r2SCAN+D3(BJ) predicts that AgAuBr2Cl2 (space group P-1) has a reciprocal of the direction-averaged inverse hole effective mass of 1.180 m₀, a largest normal-mode wavenumber at the simulation cell's Brillouin-zone center of 336.7 1/cm and a formation energy referenced to the C2/c phases of AgAuCl4 and AgAuBr4 of 2.582 meV per atom. LDA gives Hg3Al3S3IBr2 (space group P31m, trigonal) a reciprocal of the direction-averaged inverse hole effective mass of 0.186 m₀. TASK predicts that Pb4Cd2SeTe5 (space group P3m1, trigonal) has a reciprocal of the direction-averaged inverse hole effective mass of 0.346 m₀. r2SCAN-L gives CsRb3Te2 (space group P-4m2, tetragonal) a reciprocal of the direction-averaged inverse hole effective mass of 2.326 m₀. r²SCAN gives LiGaSe2 (space group P3m1) a reciprocal of the direction-averaged inverse hole effective mass of 0.627 m₀. LDA gives AgCd2InS4 (space group I-42m, tetragonal) a reciprocal of the direction-averaged inverse hole effective mass of 0.189 m₀, a G_Hill of 17.49 GPa, an aggregate Young's modulus Y (VRH) of 48.22 GPa, a C11 of 79.02 GPa and a C12 of 59.87 GPa. r²SCAN predicts that SrCdC2N4 (space group R-3m, rhombohedral) (1 + 1 superlattice) (remark: doubtful) has a reciprocal of the direction-averaged inverse hole effective mass of 0.967 m₀. WC predicts that RbScTe2 (space group R-3m, rhombohedral) has a reciprocal of the direction-averaged inverse hole effective mass of 0.284 m₀.